DFT results

monoclinic KO2F2 (space group C2/m) was studied in DFT-HSE06 (remark: without LO-TO splitting), where its highest zone-center phonon equals 1795 cm-1.

corundum-type divanadium trioxide was studied in PBEsol+DMFT, where its largest lasting moment of a d shell in the paramagnet equals 1.612 μB, its largest instantaneous moment of a d shell equals 2.056 μB and its mass enhancement of the quasiparticles equals 4.776.